{"compound": "monoclinic ordered In0.5Al0.5Cl3", "space_group": "C2, monoclinic", "method": "rVV10", "remark": "without LO-TO splitting", "highest phonon wavenumber at q = 0 (without LO–TO splitting) [cm^-1]": 349}
{"compound": "Sc2RuZn2", "space_group": "I4/mmm", "system": "In substituting for Zn, 1 in 10", "method": "r2SCAN", "substitutional energy [eV]": 0.2}
{"compound": "C38-type manganese aluminum germanide", "system": "Sb substituting for Ge, 1 in 8", "method": "AM05", "electronic DOS in a window of about ±0.4 eV centered on the Fermi energy [states/eV per atom]": 0.559, "spin polarization near the Fermi level [%]": -12.49, "M_tot per cell [μ_B]": 17.63, "largest on-site spin moment [μ_B]": 2.295}
{"compound": "tetragonal Al1 La2 Pt4 Zn3", "space_group": "P-4m2, tetragonal", "system": "neutral La-on-Pt antisite (site 2 of 3), 30-atom cell, from the pure elements", "method": "optB86b-vdW", "remark": "doubtful: it includes the strain energy of another functional's geometry", "ΔEf [eV]": 2.0}
{"compound": "orthorhombic Co2 Fe11 Ni1 Pt2", "space_group": "Pmm2, orthorhombic", "system": "W substituting for Fe (site 5 of 7), 1 in 22", "method": "mBEEF", "electronic DOS in a window of about ±0.4 eV centered on the Fermi energy [states/eV per atom]": 0.677, "spin polarization near the Fermi level [%]": -50.89, "M_tot per cell [μ_B]": 70.99, "largest on-site spin moment [μ_B]": 3.084}
{"compound": "orthorhombic Co1 Mo5 Ta6(001) surface", "space_group": "Immm, orthorhombic", "system": "20.2 Å film", "method": "WC", "work function φ [eV]": 4.5}
{"compound": "rhombohedral Co4 Fe3", "space_group": "R-3m, rhombohedral", "system": "neutral Fe vacancy (next to 8 Co), 28-atom cell", "method": "HISS", "electronic DOS in a window of about ±0.4 eV centered on the Fermi energy [states/eV per atom]": 0.215, "spin polarization near the Fermi level [%]": -18.05, "M_tot per cell [μ_B]": 61.78, "largest on-site spin moment [μ_B]": 3.268}
{"compound": "monoclinic In2 Pd7 Sr3", "space_group": "C2/m, monoclinic", "method": "HISS", "electronic DOS in a window of about ±0.4 eV centered on the Fermi energy [states/eV per atom]": 0.337}
{"compound": "hexagonal C3 Ga1 Nb4", "space_group": "P6_3/mmc, hexagonal", "system": "P substituting for C (site 1 of 2), 4.17% P", "method": "PBEsol", "electronic DOS in a window of about ±0.4 eV centered on the Fermi energy [states/eV per atom]": 0.314}
{"compound": "monoclinic Cr2 Mg2 O7", "space_group": "C2/m, monoclinic", "method": "HSE06", "remark": "doubtful: it includes the strain energy of another functional's geometry", "formation enthalpy [eV atom⁻¹]": -2.0}
{"compound": "hexagonal Ga4 Mg7", "space_group": "P-6m2, hexagonal", "system": "Pb substituting for Ga (11-fold site), 1 in 12", "method": "PBEsol", "substitutional energy [eV]": 0.4}
{"compound": "BiSb3S2Se4", "space_group": "Pm", "method": "r²SCAN+D3(BJ)", "volume per atom [Å³/atom]": 27}
{"compound": "triclinic Nb1 S12 V3", "space_group": "P1, triclinic", "method": "rev-vdW-DF2", "formation enthalpy [eV atom⁻¹]": -0.8}
{"compound": "cubic Al1 Cu1 Ge1(110) surface", "space_group": "F-43m, cubic", "system": "6.1 Å film", "method": "HSE06", "remark": "doubtful: it includes the strain energy of another functional's geometry", "surface energy σ [J/m^2]": 1.1}
{"compound": "monoclinic ordered HfSe1.25Te0.75", "space_group": "Pm, monoclinic", "system": "2D sheet, 1 layer", "method": "rVV10", "electronic DOS in a window of about ±0.2 eV centered on the Fermi energy [states/eV per atom]": 0.140}
{"compound": "Ag3 F7 Mn1", "system": "slab cut parallel to the (010) plane, about 11 Å thick (on the ordered crystal's own axes)", "method": "HSE06", "magnetic moment [μ_B/atom]": 0.3}
{"compound": "cubic Al1 Pd1 Ti1 Zn1", "space_group": "F-43m, cubic", "system": "neutral Pd-on-Zn antisite, 32-atom cell, from the pure elements", "method": "MACE-MPA-0 (machine-learned potential)", "ΔEf [eV]": -1.1}
{"compound": "Sc2Ag3Ga2", "space_group": "Cmmm", "method": "r2SCAN", "electronic DOS in a window of about ±0.2 eV centered on the Fermi energy [states/eV per atom]": 0.521}
{"compound": "tetragonal Ag2 Cu1 In1 S4", "space_group": "I-4, tetragonal", "method": "PET-OMAD-S (machine-learned potential)", "c44 [GPa]": 16.56, "Poisson's ratio (Voigt–Reuss–Hill average)": 0.431}
{"compound": "Se6 Ti2 Zr1", "system": "neutral Se vacancy (next to 1 Ti and 2 Zr) in a sheet, 27-atom cell", "method": "HSE06", "conduction band minimum below the vacuum level [eV]": 5.0}
{"compound": "monoclinic ordered PbSnSe0.75Te1.25", "space_group": "Cm, monoclinic", "system": "Tl substituting for Pb (site 2 of 3), 12.5% Tl", "method": "r²SCAN+rVV10", "theoretical E_gap (HOMO-LUMO) [eV]": 0.000}
{"compound": "Ca2Pt4Al3Si", "space_group": "P-4m2", "system": "Sn substituting for Al (5-fold site), 1 in 12", "method": "LDA", "remark": "doubtful: it includes the strain energy of another functional's geometry", "substitutional energy [eV]": 1.0}
{"compound": "tetragonal Bi1 In1 Pt2 Ti2(110) surface", "space_group": "I-42d, tetragonal", "system": "4.4 Å film", "method": "rMS-RPBEl", "remark": "doubtful: it includes the strain energy of another functional's geometry", "surface energy σ [J/m^2]": 1.3}
{"compound": "monoclinic Au4 Ba3 Pd4 Ru1", "space_group": "P2, monoclinic", "method": "r2SCAN", "mean nearest-neighbour (NN) distance of ruthenium for a coordination number of 6 [Å]": 2.807}
{"compound": "Ta2MoN3", "space_group": "P-62m", "system": "neutral Mo vacancy, 36-atom cell, from the pure elements", "method": "r2SCAN", "ΔEf [eV]": 0.3}
{"compound": "Sc3Rh4Cu", "space_group": "R-3m", "system": "(10-10) surface, 6.4 Å film", "method": "PET-OMat-S (machine-learned potential)", "surface energy σ [J/m^2]": 1.8}
{"compound": "CdAlBiTe", "space_group": "Cm", "method": "LDA", "volume per atom [Å³/atom]": 32}
{"compound": "orthorhombic Co6 Fe5 Mn1", "space_group": "Immm, orthorhombic", "method": "r2SCAN", "electronic DOS in a window of about ±0.4 eV centered on the Fermi energy [states/eV per atom]": 0.261, "spin polarization near the Fermi level [%]": 4.72, "largest on-site spin moment [μ_B]": 3.446}
{"compound": "tetragonal ordered Sc0.375Ga0.375Al0.25N", "space_group": "P-4, tetragonal", "system": "neutral Sc-on-Ga antisite (site 2 of 2), 32-atom cell, from the pure elements", "method": "HSE06", "remark": "doubtful: it includes the strain energy of another functional's geometry", "ΔEf [eV]": -2.1}
{"compound": "cubic Al1 Cr1 Hf1 Ru1", "space_group": "F-43m, cubic", "system": "Mo substituting for Cr, 1 in 8", "method": "PET-OMat-S+D3(BJ) (machine-learned potential)", "substitutional energy [eV]": 0.8}
{"compound": "La2PdGa", "space_group": "P4/mmm", "system": "(110) surface, 10.3 Å film", "method": "r²SCAN+SOC", "surface energy σ [J/m^2]": 0.8}
{"compound": "cubic Co3 Pd1 V12", "space_group": "Fm-3, cubic", "method": "mBEEF", "electronic DOS in a window of about ±0.4 eV centered on the Fermi energy [states/eV per atom]": 1.071}